Calculated properties

optB86b-vdW run on ordered Cd₀.₂₅Zn₀.₇₅Se₀.₂₅S₀.₅Te₀.₂₅ (space group Cm, no. 8) (remark: doubtful: it includes the strain energy of another functional's geometry) finished: enthalpy of formation = -0.6 eV/atom
r²SCAN run on TiMoSi (space group Fmmm, no. 69) finished: enthalpy of formation = -0.6 eV/atom
HSE run on Hf4SnC2As (space group P-6m2) (remark: doubtful: it includes the strain energy of another functional's geometry) finished: enthalpy of formation = -1.0 eV/atom
GGA-PBEsol run on Ge4S3Se (space group P4/mmm) finished: enthalpy of formation = -0.3 eV/atom
r2SCAN+rVV10 run on MgNb₂B₆ (space group P6/mmm, no. 191) finished: enthalpy of formation = -0.6 eV/atom
GGA-PBEsol run on Ti₃O (space group R3̄c, no. 167) finished: enthalpy of formation = -1.5 eV/atom
PET-OMat-S (machine-learned potential) run on V₄Cr₂N₃ (space group C2, no. 5) finished: enthalpy of formation = -0.8 eV/atom
r²SCAN run on ZrRu₂TaN₄ (space group P2/m, no. 10) finished: enthalpy of formation = -0.6 eV/atom
DFT-LDA run on ScAgZnAl (space group F4̄3m, no. 216) finished: enthalpy of formation = -0.4 eV/atom
r²SCAN run on Sr2CdH6 (space group Fm-3m) finished: enthalpy of formation = -0.3 eV/atom
GGA-PBEsol run on Ti4RuPtSi4 (space group C2/m) finished: enthalpy of formation = -0.8 eV/atom
MS-PBEl run on ordered Mg₀.₅Zn₀.₅S₀.₇₅Te₀.₂₅ (space group Cmmm, no. 65) finished: enthalpy of formation = -0.8 eV/atom
PET-OMat-S (machine-learned potential) run on W2C (space group I4/mcm) finished: enthalpy of formation = 0.4 eV/atom [experiment: W2C (hexagonal): formation enthalpy -26.4 kJ/mol (298 K)]
DFT-LDA run on PbCdSe₂ (space group R3̄m, no. 166) (remark: doubtful: it includes the strain energy of another functional's geometry) finished: enthalpy of formation = -0.5 eV/atom
r2SCAN+rVV10 run on TaPdSi (space group P6̄2m, no. 189) finished: enthalpy of formation = -0.6 eV/atom
GGA-PBEsol run on K₄OBrI (space group I4mm, no. 107) finished: enthalpy of formation = -1.5 eV/atom
HSE run on MgLa₂FeO₆ (space group R3̄, no. 148) finished: enthalpy of formation = -2.8 eV/atom
r²SCAN run on Ca₃PCl₃ (space group Cmmm, no. 65) finished: enthalpy of formation = -2.3 eV/atom
PET-OMAD-S (machine-learned potential) run on Nb₃W₅ (space group I4̄m2, no. 119) finished: enthalpy of formation = 0.0 eV/atom
PET-OMAD-S (machine-learned potential) run on TaV₂N₃ (space group R32, no. 155) finished: enthalpy of formation = -1.4 eV/atom
vdW-DF2 run on HgInBr (space group F4̄3m, no. 216) finished: enthalpy of formation = -0.6 eV/atom
PET-MAD-S 1.6 (machine-learned potential) run on ordered In₀.₅Ga₁.₅NAs (space group P3m1, no. 156) finished: enthalpy of formation = -0.1 eV/atom
HSE run on YWB₄ (space group P6/mmm, no. 191) (remark: doubtful: it includes the strain energy of another functional's geometry) finished: enthalpy of formation = -0.5 eV/atom
r²SCAN run on AuAlSeS (space group P2, no. 3) finished: enthalpy of formation = -0.7 eV/atom
HSE run on ZrNbRu (space group I4mm, no. 107) finished: enthalpy of formation = -0.5 eV/atom
r²SCAN run on lanthanum diarsenide (LaAs₂) (space group P2₁/m, no. 11) finished: enthalpy of formation = -1.1 eV/atom
SevenNet-0 (machine-learned potential) run on TiMoGe4 (space group C2/m) finished: enthalpy of formation = -0.3 eV/atom
r²SCAN run on MgCd2Zn3O6 (space group R3) finished: enthalpy of formation = -1.7 eV/atom
DFT-LDA run on indium tribromide (InBr₃) (space group C2/m, no. 12) finished: enthalpy of formation = -1.2 eV/atom [experiment: formation enthalpy -97.2 kcal/mol (298 K)]
r²SCAN run on KNa₂P (space group Pmmn, no. 59) finished: enthalpy of formation = -0.4 eV/atom
r²SCAN run on lanthanum orthotantalate (LaTaO₄) (space group I4₁/a, no. 88) finished: enthalpy of formation = -3.5 eV/atom
r²SCAN run on Zr3W3Ge2Si (space group P-62m) finished: enthalpy of formation = -0.5 eV/atom